{"compound": "the gas-phase dissociative electron attachment e⁻ + Al(iPr)Cl → Al(iPr) + Cl⁻", "method": "r²SCAN-D4//ωB97X-D3(BJ)", "remark": "not checked against measurements", "thermodynamic energy threshold E_thr at 0 K [eV]": 0.45}
{"compound": "CrCl2⁺ formation from gas-phase CrOCl2 (e⁻ + CrOCl2 → CrCl2⁺ + O + 2e⁻)", "method": "ωB97M-V//ωB97X-D3(BJ)", "remark": "not checked against measurements; unsure, as CCSD(T) disagrees", "thermodynamic energy threshold E_thr at 0 K [eV]": 14.19}
{"compound": "gas-phase dissociative ionization e⁻ + HfH(iPr)3 → Hf(iPr)3 + H⁺ + 2 e⁻", "method": "r²SCAN-D4//ωB97X-D3(BJ)", "remark": "not checked against measurements", "thermodynamic energy threshold E_thr at 0 K [eV]": 17.09}
{"compound": "dissociative electron attachment to gas-phase MnCl(CO)3 yielding Mn(CO)3⁻ + Cl", "method": "B2GP-PLYP-D3(BJ)//ωB97X-D3(BJ)", "remark": "not checked against measurements; the double hybrid and the other functionals disagree; a ground state's spin is unsure", "thermodynamic energy threshold E_thr at 0 K [eV]": 4.31}
{"compound": "the gas-phase dissociative ionization e⁻ + i-Si4H10 → Si(SiH3)3⁺ + H + 2 e⁻", "method": "PBE0-D3(BJ)//ωB97X-D3(BJ)", "remark": "not checked against measurements", "thermodynamic energy threshold E_thr at 0 K [eV]": 10.69}
{"compound": "W(NH2)2⁺ + NH2 + 2e⁻ channel in electron ionization of gas-phase W(NH2)3", "method": "r²SCAN-D4//ωB97X-D3(BJ)", "remark": "not checked against measurements", "thermodynamic energy threshold E_thr at 0 K [eV]": 10.41}
{"compound": "ionizing collision of an electron with a free NbCl5(AsH3) molecule producing NbCl4(AsH3) + Cl⁺ + 2e", "method": "PBE0-D3(BJ)//ωB97X-D3(BJ)", "remark": "not checked against measurements", "thermodynamic energy threshold E_thr at 0 K [eV]": 15.89}
{"compound": "the gas-phase dissociative electron attachment e⁻ + GeMeEt → GeMe + C2H5⁻", "method": "B2GP-PLYP-D3(BJ)//ωB97X-D3(BJ)", "remark": "not checked against measurements", "thermodynamic energy threshold E_thr at 0 K [eV]": 2.88}
{"compound": "the gas-phase dissociative ionization e⁻ + MoCl(CO)2 → MoCl(CO) + CO⁺ + 2 e⁻", "method": "CCSD(T)//ωB97X-D3(BJ)", "remark": "not checked against measurements; a ground state's spin is unsure", "thermodynamic energy threshold E_thr at 0 K [eV]": 15.21}
{"compound": "the gas-phase ion-pair formation e⁻ + AlMe(NiPr2) → Al(NiPr2)⁺ + CH3⁻ + e⁻", "method": "B2GP-PLYP-D3(BJ)//ωB97X-D3(BJ)", "remark": "not checked against measurements", "thermodynamic energy threshold E_thr at 0 K [eV]": 9.02}
{"compound": "dissociative electron attachment to gas-phase SiOClBr yielding O⁻ and SiClBr", "method": "PBE0-D3(BJ)//ωB97X-D3(BJ)", "remark": "not checked against measurements", "thermodynamic energy threshold E_thr at 0 K [eV]": 3.96}
{"compound": "the gas-phase dissociative electron attachment e⁻ + GeOBr2 → GeBr2⁻ + O", "method": "B2GP-PLYP-D3(BJ)//ωB97X-D3(BJ)", "remark": "not checked against measurements", "thermodynamic energy threshold E_thr at 0 K [eV]": 1.84}
{"compound": "gas-phase dissociative ionization e⁻ + i-C4H10 → iBu + H⁺ + 2 e⁻", "system": "parent molecule: isobutane", "method": "B2GP-PLYP-D3(BJ)//ωB97X-D3(BJ)", "remark": "this method's mean absolute error is over its lab check's limit", "thermodynamic energy threshold E_thr at 0 K [eV]": 17.80}
{"compound": "W(CO)3⁻ + CO⁺ ion-pair channel of gas-phase W(CO)4 under electron impact", "method": "PBE0-D3(BJ)//ωB97X-D3(BJ)", "remark": "not checked against measurements", "thermodynamic energy threshold E_thr at 0 K [eV]": 14.18}
{"compound": "reaction RuCl4(g) + e⁻ → RuCl3⁺(g) + Cl⁻(g) + e⁻", "method": "PBE0-D3(BJ)//ωB97X-D3(BJ)", "remark": "not checked against measurements; a ground state's spin is unsure", "thermodynamic energy threshold E_thr at 0 K [eV]": 8.40}
{"compound": "dissociative electron attachment to gas-phase RhH3 yielding H⁻ and RhH2", "method": "ωB97M-V//ωB97X-D3(BJ)", "remark": "not checked against measurements", "thermodynamic energy threshold E_thr at 0 K [eV]": 2.04}